DFT results

Crystal	Symmetry	Method	Theoretical E$_g$ (direct) [eV]
RbSrSbCl6	P312	hybrid DFT (HSE06)	4.480